{"compound": "gas-phase ligand-exchange reaction MoF5 + SiH(CH3)3 → MoHF4 + SiF(CH3)3", "method": "PW6B95-D3(BJ)//ωB97X-D3(BJ) (ωB97X-V for some structures)", "remark": "not checked against measurements", "activation enthalpy at 298 K (from separated reactants, doublet path) [kJ/mol]": 3.3}
{"compound": "beta-Si3N4 (0001) (clean surface)", "system": "Si atom (in Cl2HSi; bonded to H and 2 Cl, and to N of the surface) of reacted SiHCl3 (split into Cl2HSi (on N and Si) and Cl (on Si)), coverage 0.67 per nm²", "method": "PBEsol ΔSCF on r²SCAN+rVV10 geometries", "remark": "its lab check passed, but had no case like this; the surface is metastable, as it has a lower form; other products may be lower", "core-level Si 2p3/2 binding energy (from the vacuum level of the adsorbate-free surface, calibrated to one measured line) [eV]": 108.23, "core-level Si 2p3/2 binding-energy shift (relative to the substrate's own line) [eV]": 1.50}
{"compound": "thermal ALD of NiSi from sequential Ni(C3H5)(C5H5) and then SiH4 pulses on mixed Ni/Si-terminated NiSi(010) (b < a < c axis setting)", "system": "doses: 10 Pa for 2 s then 100 Pa for 10 s, with 5 s purges", "method": "a mean-field microkinetic model on RPBE//rev-vdW-DF2 (worse than guessing on published processes)", "remark": "this model missed its lab check; growth from the precursor alone may be false; the precursor already loosens a ligand as it lands; the model has no sink for the precursor's carbon, so any that stays limits growth; saturation is unsure, as dense layers rebuild the surface; self-limited growth, off the film's composition, with solid SiC favoured; not yet steady", "net Ni growth per cycle (100 °C) [atoms/nm²]": 0.61, "net Si growth per cycle (100 °C) [atoms/nm²]": 1.2}
{"compound": "first transition structure for solution-phase (water) scission of the Si–N linkage of Si(OH)F2–NHSiH3, a silicon nitride cluster model, by HF2⁻ with NH4⁺", "system": "3 further explicit waters, etchant at 1 mol/L, its parts already together, associative path; at this point: Si-F forms", "method": "B3LYP-D4/C-PCM", "Si-N distance (bond to the leaving group) [Å]": 1.696, "magnitude of the imaginary frequency [cm-1]": 165, "Si-F distance (forming bond) [Å]": 2.280, "angle between the forming bond and the bond to the leaving group [degrees]": 79}
{"compound": "non-crystalline In-Ga oxide of metal composition In:Ga = 2:1", "system": "In atom (bonded to 6 O; 3.73 Å from the defect) at an O vacancy (charge 0; the missing O was bonded to 1 In and 2 Ga; nearest metals In at 1.8 Å, Ga at 1.8 Å, Ga at 2.7 Å, Ga at 3.0 Å and In at 3.6 Å)", "method": "HSE06 on r²SCAN geometries", "remark": "such values missed their lab check, which had only other elements; a learned potential made the glass; the structure isn't a minimum in HSE06; it may ionize in a larger cell", "quadrupole coupling C_Q of ¹¹⁵In [MHz]": -129}
{"compound": "amorphous In-Ga-Zn oxide (In:Ga:Zn = 1:3:6)", "system": "O atom (neighbours Ga at 1.82 Å (which has 4 O), Zn at 1.93 Å (4 O), Zn at 1.93 Å (5 O)), defect-free, quenched sample 6, 1 eV broadening, energy scale calibrated to ZnO's measured peak", "method": "r²SCAN with a full core hole", "remark": "such values missed their lab check; a learned potential made the glass", "onset of the O K-edge absorption (where the cross-section reaches 0.25 Mb) [eV]": 532.22, "centroid of the O K-edge absorption (over 528 to 548 eV) [eV]": 538.86, "peak energy of the O K-edge absorption (1st of 3 peaks) [eV]": 534.6, "peak energy of the O K-edge absorption (2nd of 3 peaks) [eV]": 537.8, "peak energy of the O K-edge absorption (3rd of 3 peaks) [eV]": 543.8}
{"compound": "vitreous ZrSiO4", "system": "one H2 molecule", "method": "r²SCAN+rVV10", "remark": "not checked against measurements; a learned potential made the glass", "solution energy at the lowest site (from the free gas, negative if bound, median over 5 cells) [eV]": -0.09, "solution energy at the lowest site with zero-point energy (from the free gas, negative if bound, median over 5 cells) [eV]": 0.01}
{"compound": "CH2CH2OH on the (111) surface of iridium precovered with 2.9 CH2CHCH2 species per nm²", "system": "1.03 nm² cell", "method": "rev-vdW-DF2", "shortest bond from adsorbate C to surface Ir [Å]": 2.12, "shortest bond from adsorbate O to surface Ir [Å]": 2.24, "longest C-H bond length within the adsorbate [Å]": 1.11, "C-C bond length within the adsorbate [Å]": 1.51, "C-O bond length within the adsorbate [Å]": 1.46, "O-H bond length within the adsorbate [Å]": 0.98}